Compound	Case	Theory	Remark	Energy of the K conduction-band valley above the conduction-band minimum (undoped host) [eV]	Change on doping in the energy of the conduction valley at K relative to the band edge [eV]	Depth of the K valence valley below the VBM, undoped host [eV]	Change on doping in the depth of the valence valley at K below the valence band edge [eV]
2H-MoTe2 (space group P63/mmc) with I replacing 1% of the Te atoms (2.6×10²⁰ cm⁻³)	bulk layered crystal, periodic array of neutral dopants, at the undoped r2SCAN+rVV10 lattice, no spin-orbit coupling	LAK on r2SCAN+rVV10 geometries	not checked against measurements	0.171	0.007	0.025	-0.006
2H-MoTe2 (space group P63/mmc) with O replacing 2.08% of the Te atoms (5.4×10²⁰ cm⁻³)	bulk layered crystal, periodic array of neutral dopants, at the undoped r2SCAN+rVV10 lattice, no spin-orbit coupling	LAK on r2SCAN+rVV10 geometries	not checked against measurements	0.172	-0.088	0.025	0.096